Calculated properties

We ran r2SCAN+D3(BJ) on Hf2NbTe2 in #139 and found that its cell volume per atom is 23.8 Å3/atom.
We ran hybrid DFT (HSE06) on Be2SeTe in P-4m2 and found that its calculated largest energy gap near the Fermi level is 2.600 eV and its calculated E_gap (HOMO-LUMO) is 2.600 eV.
When the (11-20) surface of K2AgCoH6 in P-3m1 (11.2 Å film) is calculated with hybrid DFT (HSE06), the electron affinity is 1.61 eV.
We ran DFT-PBEsol on As substituting for S in Y2S2Se in Immm (1 in 14) and found that its total magnetic moment per cell is 1 Bohr magnetons and its largest local magnetic moment (spin contribution) is 0.432 Bohr magnetons.